Na4Fe3SbO8 [#96]
functional: r2SCAN+U
largest site-resolved magnetic moment: 3.93 μ_B
magnetic polarization J: 0.00 T
energy by which FM order is favored over the best competing order: -2 meV per magnetic atom

LiMnCrO3 [#5]
functional: r2SCAN+U
largest site-resolved magnetic moment: 4.19 μ_B
magnetic polarization J: 0.61 T
energy by which FM order is favored over the best competing order: -61 meV per magnetic atom